Calculated properties

formula & symmetry & method & heat of formation [eV atom⁻¹] & measured \\
\hline
LiVO3 & R-3 & r²SCAN & -2.52 & - \\
Sr$_3$Ru$_2$O$_9$ & P$\bar{1}$ & r²SCAN & -2.01 & - \\
GeTeS & P2$_1$/c & r2SCAN+D4 & -0.22 & - \\
Pb$_3$Sb$_8$ & R$\bar{3}$m & LDA & 0.01 & - \\
La4GeTe3 & Cmmm & r2SCAN+rVV10 & -1.71 & - \\
Mg8Ga & I4/mmm & r²SCAN & -0.02 & - \\
LiRuO$_3$ & R3c & r²SCAN & -1.47 & - \\
Ra$_4$MnTiO$_8$ & Cmmm & r2SCAN+U & -2.82 & - \\
La$_2$Sc$_2$O & P4/mmm & r²SCAN & -1.28 & - \\
SnTe & Cmcm & r2SCAN+rVV10 & -0.26 & SnTe (Fm-3m): formation enthalpy = -15.04 kcal/mol \\
Mn$_2$Fe$_3$Al$_4$ & P1 & r²SCAN & -0.23 & - \\
GaGe$_2$As & I$\bar{4}$2d & r2SCAN+rVV10 & -0.05 & - \\
La$_3$Sb$_5$O$_{12}$ & I$\bar{4}$3m & r²SCAN & -2.37 & - \\
La2Cu2Tl & P4/mbm & r²SCAN & -0.31 & - \\
L12 ScGa$_3$ & Pm$\bar{3}$m & r²SCAN & -0.51 & - \\
Be$_2$Sn$_2$AsP$_3$ & C2 & r2SCAN+rVV10 & -0.28 & - \\
La7PBr12 & R-3 & r2SCAN+rVV10 & -2.07 & - \\
ZrSnSe4 & P-3m1 & rev-vdW-DF2 & -0.85 & - \\
LaTiN$_2$ & Pmmn & r²SCAN & -1.72 & - \\
Ta$_8$Ir & I4/mmm & optB86b-vdW & -0.20 & - \\
Cu$_3$Ag$_2$ & P4/nmm & r²SCAN & 0.05 & - \\
Mg6GeO8 & Fm-3m & r²SCAN & -2.77 & - \\
Sr$_4$PtO$_6$ & R$\bar{3}$c & r2SCAN+rVV10 & -2.55 & - \\
Sc$_3$Sb$_2$As & Immm & r²SCAN & -1.25 & - \\
CsSrLaF$_6$ & P$\bar{6}$ & PBE0 & -3.90 & - \\
B3 MgO & - & r²SCAN & -2.85 & MgO (Fm-3m): formation enthalpy = -3.1181 eV/atom (298 K, coarse-crystalline) \\
K$_2$Ga(CO$_3$)(PO$_4$) & P2$_1$/m & r²SCAN & -2.12 & - \\
BaTeO$_3$ & P2$_1$/m & B3LYP & -2.03 & - \\
Bi$_2$In$_2$Se$_5$ & R3m & r2SCAN+rVV10 & -0.53 & - \\
Tb2Co2Ge & Cmmm & r²SCAN & -0.40 & - \\
Na$_2$AsTe$_3$ & P2$_1$/c & r2SCAN+rVV10 & -0.50 & - \\
GdYV$_2$O$_8$ & I$\bar{4}$m2 & r2SCAN+U & -3.20 & - \\